## the reaction CHCHCH* → CHCHC* + H* on Rh(100)
rev-vdW-DF2 results
dTS(C-H), breaking bond: 1.56 Å
magnitude of the TS imaginary frequency with the slab atoms held fixed: 743 1/cm
net adsorbate charge at the transition state from Bader analysis: -0.44 e
zero-point energy contribution to the forward activation barrier: -0.14 eV

## *CH3OH → *CH2OH + *H on C6H6*-precovered Mo(110), 1.7 C6H6* nm⁻², lateral cell area: 1.75 nm²
rev-vdW-DF2 results
dTS(C-H), breaking bond: 1.45 Å
magnitude of the TS imaginary frequency with the slab atoms held fixed: 1090 1/cm
net adsorbate charge at the transition state from Bader analysis: -0.41 e
zero-point energy contribution to the forward activation barrier: -0.17 eV

## *Ir(CH2CHCH2)(CO)3 → *Ir(CH2CHCH)(CO)3 + *H on CO*-precovered Ir(111), 5.6 CO* nm⁻², lateral cell area: 1.61 nm²
rev-vdW-DF2 results
remark: the barrier may be far too high, as the path may not begin at the reactant's lowest pose
dTS(C-H), breaking bond: 1.57 Å
magnitude of the TS imaginary frequency with the slab atoms held fixed: 583 1/cm
net adsorbate charge at the transition state from Bader analysis: -0.37 e
zero-point energy contribution to the forward activation barrier: -0.16 eV

## the reaction Ru(C6H6)(tmm)* → Ru(cyclo[CCHCHCHCHCH])(tmm)* + H* on Ru(0001) precovered with 7.5 NH per nm², 1.59 nm² cell, tmm: trimethylenemethane
rev-vdW-DF2 results
remark: the layer has a lower arrangement that the search missed; the barrier may be too high, as the path starts above the reactants' lowest state
dTS(C-H), breaking bond: 1.53 Å
magnitude of the TS imaginary frequency with the slab atoms held fixed: 719 1/cm
net adsorbate charge at the transition state from Bader analysis: -0.37 e
zero-point energy contribution to the forward activation barrier: -0.14 eV